First-principles data

- Ti$_6$Bi$_2$As(11$\bar{2}$0) (space group P$\bar{6}$2m), Ti-terminated, with 2 Ti, Ti and Bi$_2$As beneath and, on the other side, terminated by 2 Ti, with Bi$_2$As beneath: r²SCAN average surface formation energy 1.34 J/m², mean direction-averaged surface stress (tensile positive) 0.2 N/m
- CuGaTeSe(101) (space group I2$_1$2$_1$2$_1$), Te-terminated, with Ga beneath and, on the other side, Cu-terminated, with Se beneath: r2SCAN+rVV10 average surface formation energy 0.56 J/m², mean direction-averaged surface stress (tensile positive) 0.1 N/m
- YNiCu$_4$(0001) (space group P$\bar{6}$m2), YNiCu-terminated, with 3 Cu beneath and, on the other side, terminated by 3 Cu, with YNiCu beneath: r²SCAN average surface formation energy 1.70 J/m², mean direction-averaged surface stress (tensile positive) 1.2 N/m
- Sr3MoO6 (space group P21/c), (001) surface, ending in O over O and SrMo and, on the other side, ending in O over 2 Sr: r²SCAN average surface formation energy 0.85 J/m², occupied surface-state energy referenced to the valence band top 0.47 eV, mean direction-averaged surface stress (tensile positive) 0.5 N/m
- Fe4Mn8Y(001) surface (space group Cm), outermost layer 2 Mn, subsurface 2 Mn and 2 Fe and, on the other side, outermost layer Y, subsurface 2 Fe: r²SCAN average surface formation energy 1.87 J/m², mean direction-averaged surface stress (tensile positive) 1.5 N/m
- Ba$_3$Sb$_2$O(110) (space group Pbam), Ba-terminated, with Ba and Sb beneath: r2SCAN+rVV10 average surface formation energy 0.67 J/m², occupied surface-state energy referenced to the valence band top 0.35 eV, mean direction-averaged surface stress (tensile positive) 0.2 N/m
- Sc6IrTe2 (space group P-62m), (11-20) surface, ending in Sc over 2 Sc and IrTe2 and, on the other side, ending in Sc over 2 Sc: r²SCAN average surface formation energy 0.92 J/m², mean direction-averaged surface stress (tensile positive) 0.0 N/m
- Mg$_2$CoIr$_5$B$_2$(110) (space group P4/mbm), terminated by 2 Co, with MgIr$_2$ beneath and, on the other side, MgIr$_2$-terminated, with B beneath: r²SCAN average surface formation energy 2.21 J/m², mean direction-averaged surface stress (tensile positive) 2.9 N/m
- Fe$_5$Si$_3$(100) (space group Im$\bar{3}$m), FeSi$_3$-terminated, with 4 Fe beneath and, on the other side, terminated by 4 Fe, with FeSi$_3$ beneath: r²SCAN average surface formation energy 2.54 J/m², mean direction-averaged surface stress (tensile positive) 2.7 N/m
- gamma′-Ni3Al (space group Pm-3m), (100) surface, ending in 2 Ni over NiAl and, on the other side, ending in NiAl over 2 Ni: r²SCAN average surface formation energy 2.46 J/m², mean direction-averaged surface stress (tensile positive) 1.8 N/m
- Eu$_2$CdAs$_2$(001) (space group Cmc2$_1$), Eu-terminated, with Eu and As beneath and, on the other side, Cd-terminated, with As beneath: r2SCAN+rVV10 average surface formation energy 0.83 J/m², mean direction-averaged surface stress (tensile positive) 0.1 N/m
- NaCl-type tin arsenide(111), As-terminated, with Sn beneath and, on the other side, Sn-terminated, with As beneath: r²SCAN average surface formation energy 0.30 J/m², mean direction-averaged surface stress (tensile positive) 0.0 N/m
- Ni2O(PO4) (space group I41/amd), (103) surface, ending in O over P and, on the other side, ending in O over O, Ni and O: r²SCAN average surface formation energy 1.33 J/m², mean direction-averaged surface stress (tensile positive) 1.2 N/m
- InNi4Tm(111) surface (space group F-43m), outermost layer a half layer of In, subsurface Ni and, on the other side, outermost layer a half layer of In, subsurface 3 Ni: r²SCAN average surface formation energy 1.85 J/m², mean direction-averaged surface stress (tensile positive) 1.9 N/m
- Cu$_2$GaAlS$_4$(101) (space group I$\bar{4}$), S-terminated, with Ga, S and Al beneath and, on the other side, Cu-terminated, with S, Cu, S and Al beneath: r²SCAN average surface formation energy 0.57 J/m², mean direction-averaged surface stress (tensile positive) -0.1 N/m
- PrCuGe$_2$(010) (space group Cmcm), Cu-terminated, with 2 Ge beneath and, on the other side, Pr-terminated, with Ge beneath: r²SCAN average surface formation energy 1.41 J/m², mean direction-averaged surface stress (tensile positive) 0.9 N/m
- YCu$_3$O$_4$(111) (space group Pm$\bar{3}$n), Y-terminated, with Cu$_3$O$_4$ beneath and, on the other side, Cu$_3$O$_4$-terminated, with Y beneath: r²SCAN average surface formation energy 1.10 J/m², mean direction-averaged surface stress (tensile positive) 2.1 N/m
- Nb2CrB2 (space group P4/mbm), (110) surface, ending in Nb over 2 Cr and, on the other side, ending in B over Nb2B2: r²SCAN average surface formation energy 3.50 J/m², mean direction-averaged surface stress (tensile positive) 2.2 N/m
- SrCaPd$_2$Zn(011) (space group Imm2), Ca-terminated, with Pd beneath and, on the other side, Sr-terminated, with Pd beneath: r²SCAN average surface formation energy 0.80 J/m², mean direction-averaged surface stress (tensile positive) 1.2 N/m
- CaSi2 (space group I41/amd), (001) surface, ending in Ca over Si and, on the other side, ending in Si over Si: r²SCAN average surface formation energy 1.10 J/m², mean direction-averaged surface stress (tensile positive) 2.5 N/m
- FeSb$_2$O$_6$(001) (space group P4$_2$/mnm), FeO$_2$-terminated, with SbO$_2$ beneath and, on the other side, SbO$_2$-terminated, with SbO$_2$ beneath: r²SCAN average surface formation energy 1.01 J/m², mean direction-averaged surface stress (tensile positive) 1.1 N/m
- YZrAs(101) (space group I4/mmm), terminated by a half layer of Y, with Zr beneath and, on the other side, terminated by a half layer of Y, with As beneath: r²SCAN average surface formation energy 1.50 J/m², mean direction-averaged surface stress (tensile positive) 1.9 N/m
- MnV$_5$O$_{12}$(001) (space group C2), O-terminated, with O and O beneath and, on the other side, O-terminated, with MnV$_2$O$_2$ beneath: r²SCAN average surface formation energy 1.05 J/m², mean direction-averaged surface stress (tensile positive) 0.6 N/m
- GdCoC(001) (space group P4$_2$/mmc), terminated by a half layer of Gd, with CoC beneath: r²SCAN average surface formation energy 1.99 J/m², mean direction-averaged surface stress (tensile positive) 1.0 N/m